Computed values

## an SnS-type monolayer of SnSiTe2 (Si and Te above, Sn and Te below), uniform polarization reversal at fixed lattice, s is the path length over all atoms
r2SCAN+rVV10 results
remark: not checked against measurements
polar displacement of the metals along the armchair axis at s = 0.12 Å: 0.35 Å
polar displacement of the metals along the armchair axis at s = 0.23 Å: 0.29 Å
polar displacement of the metals along the armchair axis at s = 0.37 Å: 0.18 Å
polar displacement of the metals along the armchair axis at s = 0.47 Å: 0.10 Å
polar displacement of the metals along the armchair axis at s = 0.59 Å: 0.00 Å
polar displacement of the metals along the armchair axis at s = 0.73 Å: -0.13 Å

## Ni(CO)₄(ads) on (Ni,Si)-terminated NiSi(111) with CH₃(ads) already present at 3.5 nm⁻², 1.16 nm² cell
optB88-vdW//rev-vdW-DF2 results
remark: the same calculation in rev-vdW-DF2 missed its lab check on clean surfaces
adsorption energy (negative if bound): -0.53 eV